1. BaAu2ZnIn (space group I-4m2): r2SCAN density of states N(E) averaged over approximately E_F ± 0.2 eV 0.510 states/eV per atom
2. Sr2YSbO6 (space group R-3), (11-20) slab, film 11.7 angstroms in thickness: HISS calculated min. direct gap 4.810 eV
3. InSn5 (space group Cmmm), (010) slab, film 14.4 angstroms in thickness: LDA (remark: doubtful) vacuum work function 4.2 eV
4. SnGeSi2O8 (space group P1): r2SCAN cell volume per atom 16 A^3/atom
5. CaPtAl2 (space group R3m), (11-20) slab, film 8.6 angstroms in thickness: LDA density of states N(E) averaged over approximately E_F ± 0.2 eV 0.474 states/eV per atom
6. GaBSi4P2 (space group I-4): r2SCAN+D3(BJ) mixing energy relative to BSi2P and GaSi2P in the I-42d structure 64.42 meV per atom
7. TaCrGe, (10-10) thin film, approximately 12 Å thick, indexed in the unit cell of the ordered structure: HISS magnetization M 0.6 μB/atom
8. Hf2Zr3TiFeSe2 (space group Cm): r2SCAN+rVV10 cell volume per atom 18 A^3/atom